Q: What does HSE06 give for the (11$\bar{2}$0) surface of Hf$_{10}$Ga$_6$N in #162 (7.9 Å film)?
A: The work function is 4.5 eV.

Task: estimate the LDA result for the (110) surface of TiMnIrSn in F-43m (8.7 Å film).
Answer: work function 4.2 eV

Task: estimate the SG4 result for the (001) surface of Li$_2$CuSn$_2$ in #141 (9.6 Å film).
Answer: work function 3.7 eV

Q: What does r²SCAN+SOC give for the (11$\bar{2}$0) surface of VHf$_2$TaC$_4$ in #166 (6.3 Å film)?
A: The work function is 3.6 eV.

Task: estimate the rMS-RPBEl result for the (001) surface of CrAl$_{12}$ in #204 (11.2 Å film).
Answer: work function 3.9 eV

Task: estimate the rev-vdW-DF2 result for the (11$\bar{2}$0) surface of TaNbCN in #156 (7.4 Å film).
Answer: work function 4.5 eV

Task: estimate the MGGAC result for the (100) surface of Pt$_3$Cu$_4$ in #12 (10.4 Å film).
Answer: work function 4.8 eV

Q: What does MS-B86bl give for the (100) surface of CSi$_7$ in #12 (3.7 Å film)?
A: The work function is 4.7 eV.

Task: estimate the r²SCAN+SOC result for the (11$\bar{2}$0) surface of CaIrGaAl in #160 (17.1 Å film).
Answer: work function 4.1 eV

Q: What does r²SCAN+D3(BJ) give for the (11$\bar{2}$0) surface of Hf$_2$ZrNbN$_4$ in #166 (7.9 Å film)?
A: The work function is 3.5 eV.

Q: What does MS-PBEl give for the (110) surface of RuNi2Cu2Al5 in P4/mmm (8.4 Å film)?
A: The work function is 4.7 eV.

Q: What does rVV10 give for a sheet of Ti2Sn3SSe9 in Cm (2 layers)?
A: The work function is 5.9 eV.

Task: estimate the r²SCAN result for the (001) surface of Zr2RhAu6 in C2/m (6.2 Å film).
Answer: work function 4.9 eV

Task: estimate the PBEsol result for the (101) surface of CaSc$_2$Pt$_3$ in #123 (12.4 Å film).
Answer: work function 3.5 eV

Task: estimate the optB88-vdW result for the (110) surface of GaSn2Sb in I-42d (6.7 Å film).
Answer: work function 4.4 eV

Task: estimate the r²SCAN+SOC result for the (100) surface of Sr2GaSbP in P21/m (13.9 Å film).
Answer: work function 2.9 eV

Task: estimate the PBEsol result for the (100) surface of SrRhCoSi$_2$ in #119 (8.0 Å film).
Answer: work function 3.9 eV

Task: estimate the r²SCAN+SOC result for the (110) surface of ScZrRuIr in F-43m (9.1 Å film).
Answer: work function 4.2 eV

Q: What does vdW-DF2 give for the (100) surface of V$_7$Ge in #139 (8.4 Å film)?
A: The work function is 4.7 eV.

Q: What does LDA give for the (100) surface of MgPtIn in #107 (15.6 Å film)?
A: The work function is 4.2 eV.

Task: estimate the r²SCAN result for the (100) surface of W$_3$MoC$_4$ in #44 (5.8 Å film).
Answer: work function 4.6 eV

Q: What does r²SCAN give for the (11$\bar{2}$0) surface of InAu$_2$Sb in #187 (4.3 Å film)?
A: The work function is 4.4 eV.

Task: estimate the HSE06 result for the (11-20) surface of Ru3CuAl2 in P-3m1 (6.3 Å film).
Answer: work function 4.8 eV

Q: What does MS-B86bl give for the (001) surface of ScPdAg in #63 (10.7 Å film)?
A: The work function is 3.8 eV.